In1 P1 (F-43m, #216), Cd substituting for In at the (110) antiphase boundary, after a lateral shift from the ideal structure, charge state -1
functional: DFT-r2SCAN
cadmium Bader net charge at the nearest site to the fault plane: 0.42 e
nearest-neighbor distance of Cd on the site nearest the fault plane: 2.543 angstrom
net atomic charge of Cd from Bader analysis, far from the fault: 0.64 e
dNN(Cd) far from the fault: 2.558 angstrom

surface reaction HCHO_ads → HCO_ads + H_ads on Ir(111) with 13.6 × 10¹⁴ cm⁻² of preadsorbed F, supercell area of 1.03 nm²
functional: r2SCAN+rVV10//rev-vdW-DF2
remark: not checked against measurements
reaction energy with each species adsorbed separately: -0.38 eV

gas-phase dissociative electron attachment e⁻ + 4-MeC6H4NH2 → C7H7 (SMILES Cc1cc[c]cc1) + NH2⁻, parent molecule: 4-methylaniline
functional: ωB97M-V//ωB97X-D3(BJ)
remark: not checked against measurements
thermochemical onset at 0 K: 3.83 eV

CHCCHCO* → CHCCHC* + O* on Rh(111)
functional: harmonic transition-state theory on rev-vdW-DF2
remark: this method missed its lab check on barriers
lg(k_fwd/s⁻¹) at 200 °C: -4.5
lg(k_fwd/s⁻¹) at 300 °C: -1.5
lg(k_fwd/s⁻¹) at 400 °C: 0.7
log10 kb (s⁻¹ per site, unit coverages) at 300 °C: -0.3
log₁₀ of the surface reaction probability per collision from the gas phase at 300 °C: 0.0